First-principles data

## SiAsH [R3c]
r2SCAN+rVV10 results
formation energy from the elements: 0.02 eV/atom

## CdGaAlS4 [I-4]
r2SCANh results
mean atomic volume: 22.7 Å3/atom

## NaTi6Cl16 [P-3m1]
r2SCAN+rVV10 results
remark: the magnetic order is undecided
net spin moment: 0.13 μB/atom

## ZnBaCl4 [Pnna, #52]
r2SCAN+rVV10 results
mass density: 3.41 g/cm^3
decomposition energy (negative if stable): -4 meV atom⁻¹
cohesive energy of the solid: 3.76 eV/atom

## OsIrO4 [Cmmm, #65]
DFT-r2SCAN results
mean atomic volume: 10.6 Å3/atom

## NiCoF6 [C2/m]
r2SCAN+U results
mass density: 4.02 g/cm^3
decomposition energy (negative if stable): 32 meV atom⁻¹

## Os2Th [P6_3/mmc, #194], spin-unpolarized
DFT-PBE results
formation energy from the elements: -0.24 eV/atom

## V3CrO8 [C2/m, #12]
r2SCAN+U results
formation energy from the elements: -2.38 eV/atom